With DFT (r2SCAN), we obtain for Cu_Ni (site 1 of 4) in ScMn₃Ni₈ (P3m1) (1 out of 24) a substitution energy of 0.34 eV.